DFT results

DD-RSH-CAM run on rhombohedral GeTe, interstitial O atom (O_i) finished: nearest-neighbour O–Ge distance, charge state -2 = 1.93 angstrom
DFT-HSE06 run on α-GeSe, interstitial O atom (O_i) finished: nearest-neighbour O–Ge distance, charge state 0 = 1.74 angstrom, nearest-neighbour O–Ge distance, charge state -2 = 1.89 angstrom